Computed values

At the HSE06 level, O-vacancy defect near the interface between Al2SiO5 and GaN(0001) (2.4 Å into the amorphous Al2SiO5 from interface 1, the Ga face, (0001), of GaN against Al2SiO5, total charge 0, reaction: Si-Si + H2 → Si-H + H-Si) (remark: one path at one site in one model; not checked against measurements) shows a back-reaction barrier, E_b,rev of 2.67 eV.
At the ωB97X-D3(BJ) level, the gas-phase reaction of Ir(CH2CHCH2)(CO)2 with CH4 giving the oxidative-addition product IrH(CH2CHCH2)(CH3)(CO)2 shows an internuclear distance R(C-H) of the ruptured bond in the reaction product of 2.47 Å, a C–H Mayer bond order in the product (broken bond) of 0.07, a d(Ir–C) of the new bond in the product of 2.14 Å, an Ir-C Mayer BO (bond formed, product) of 0.82, a d(Ir–H) of the new bond in the product of 1.60 Å and an Ir-H Mayer BO (bond formed, product) of 0.81.